r²SCAN+rVV10 gives KSnBr2F [P21/m] a me* along b of 0.30 mₑ, an electron effective mass at 13° from the c axis of 0.95 mₑ and an effective mass of electrons at an angle of 13° to the normal of the (100) plane of 1.8 mₑ. DFT (r2SCAN) gives hexagonal AcFrO2 [P6_3/mmc, hexagonal] an electron effective mass in the ab plane of 0.29 mₑ and an effective electron mass in the c direction of 0.54 mₑ. r²SCAN+rVV10 gives tetragonal MgBaBr4 [I4_1/a, tetragonal] an electron effective mass in the ab plane of 0.33 mₑ and an effective electron mass in the c direction of 0.37 mₑ. DFT (r2SCAN) predicts that monoclinic BiBaBS4 [C2/m, monoclinic] has a me* along b of 0.21 mₑ, an effective mass of electrons at an angle of 30° to the normal of the (100) plane of 29 mₑ and an electron effective mass at 30° from the c axis of 36 mₑ. r²SCAN+U gives Fe2Ti3V(PO4)6 [P1] an electron effective mass at 5° from [111] of 29 mₑ and an electron effective mass at 16° from [01−1] of 47 mₑ. r²SCAN+rVV10 predicts that trigonal Bi2Sr2Se5 [P-3m1, trigonal] has an electron effective mass in the ab plane of 0.21 mₑ and an effective electron mass in the c direction of 1.1 mₑ. DFT (r2SCAN) gives BaGeRuO5 [C2/c] an effective electron mass in the c direction of 0.41 mₑ, an effective electron mass along a* of 2.7 mₑ and a me* along b of 7.6 mₑ. DFT (r2SCAN) gives orthorhombic CdKRbH4 [Cmcm, orthorhombic] an effective electron mass in the c direction of 0.42 mₑ, a me* along b of 0.49 mₑ and a conduction-band effective mass along a of 1.1 mₑ.